stibnite Sb2S3 (Pnma), P on S's site, on the 4c site with 3 Sb neighbours at a mean 2.72 Å, in the growth that favours it most, with chemical potentials relative to the elements of 0 eV for P and -0.53 eV for S by r2SCAN+rVV10 with HSE06 band edges (remark: not checked against measurements) -> formation energy at the VBM for charge state +4 -1.60 eV, formation energy at the VBM for charge state +3 -0.79 eV, formation energy at the VBM for charge state +2 0.49 eV, formation energy at the VBM for charge state +1 0.51 eV, formation energy at the VBM for charge state 0 1.54 eV, formation energy at the VBM for charge state -1 1.60 eV
H₂PO₄⁻ attack on a TaO(OH)₂-OTaO(OH)₂ cluster representing Ta₂O₅ with Ta–O bond rupture in aqueous medium, 1 M etchant, 3 extra explicit solvent waters, competing path to the lowest found, bond from metal to incoming group forms first by LC-ωPBE-D3(BJ)/SMD//B3LYP-D4 (remark: this method missed its lab check; rough, as a constrained structure stands in for a saddle; the metal has fewer neighbors than in many solids, so may react far more easily than its film; the metal may hold too few waters; ωB97M-V's barriers on metals are below measured ones; forms with a further bridge, which can be much lower, were left out) -> effective activation Gibbs energy at 25 °C (maximum rise above the lowest preceding minimum, reactants included) 57.0 kJ mol⁻¹
a-InGaZnO (In:Ga:Zn = 1:2:1), Ga atom (bonded to 3 O; to 4 O without the defect; 2.36 Å from the defect) at an O vacancy holding one H (charge +1; as H on metal; the missing O was bonded to 1 In and 2 Ga; nearest metals Ga at 1.9 Å, In at 2.1 Å, Ga at 2.4 Å, Zn at 2.8 Å and In at 3.6 Å) by HSE06 on r2SCAN geometries (remark: such values missed their lab check; a learned potential made the glass) -> quadrupole interaction constant C_Q of the ⁷¹Ga nucleus 66.4 MHz
wurtzite Al₀.₆₇Sc₀.₃₃N(0001) capacitor with short-circuited Ir(111) electrodes, 8 cation planes thick, ordered alloy with zigzag chains of the rarer cation, fcc Ir strained to fit the film, abrupt single-domain model, polarized from bottom to top, with one N moved from the film's outermost layer into the electrode at the bottom interface, one per 55 Å², neutral cell by r2SCAN+rVV10 (remark: not checked against measurements) -> energy cost of moving the N atom from the film into the electrode 2.77 eV, number of electrons accepted from the defect by the atoms of the bottom electrode itself, from Bader charge analysis 0.73, Bader electron transfer from the defect to the top electrode atoms 0.01, Bader charge of the shifted N atom -0.84 e, distance the moved N sits past the electrode's first metal plane 1.61 angstrom
a-InGaZnO₄ (6.9 OH/nm²), reaction O-H* + InMe2(dmp) → O-InMe(dmp)* + CH4 (first ligand exchange; dmp = 3-dimethylaminopropyl), computational cell spanning 1.16 nm^2 by r2SCAN+rVV10 (remark: this method missed its lab check on barriers; one patch of a glass that a learned potential made) -> activation energy from the adsorbed state 0.70 eV, ΔE‡ relative to separated reactants -0.55 eV, ΔE‡_rev (adsorbed products → TS) 1.83 eV, overall energy barrier including desorption (largest rise from any state to a subsequent one) 0.70 eV
rutile GeO2 (P42/mnm), Al on Ge's site next to Ga on Ge's site, in its lowest form at each charge by HSE06 (remark: the supercell may bias an open shell's anisotropy; not checked against measurements) -> thermodynamic transition level ε(0/-1) relative to the valence band maximum at a hydrostatic volumetric strain of -1.5% 0.218 eV, thermodynamic transition level ε(0/-1) relative to the valence band maximum at a hydrostatic volumetric strain of +1.5% 0.256 eV, (0/-1) charge transition level above the VBM at -2% biaxial strain in the (001) plane 0.219 eV, (0/-1) charge transition level above the VBM at +2% biaxial strain in the (001) plane 0.266 eV, Fermi level above EV at which the stable charge state changes between 0 and -1, at -1% strain under uniaxial stress along [100] 0.241 eV, Fermi level above EV at which the stable charge state changes between 0 and -1, at +1% strain under uniaxial stress along [100] 0.247 eV
C(001)-(2×1):H, reaction Cl(g) + H* → HCl(g) (abstraction by a radical) at a surface C atom, 1.01 nm² simulation cell by RPBE//r2SCAN+rVV10 (remark: r2SCAN+rVV10 missed its lab check on barriers; no saddle was found) -> activation energy from the adsorbed state 0.66 eV
molybdenum (Im-3m), substitutional Ru-S pair (both on Mo sites), 108-atom host supercell by r²SCAN (remark: not checked against measurements; only an order of magnitude, with no vibrational entropy) -> log₁₀ K_pair at 100 °C (dilute-limit equilibrium ratio of pair concentration to the product of isolated-solute concentrations, all per host atom) 5.6, log₁₀ K_pair at 400 °C (dilute-limit equilibrium ratio of pair concentration to the product of isolated-solute concentrations, all per host atom) 3.5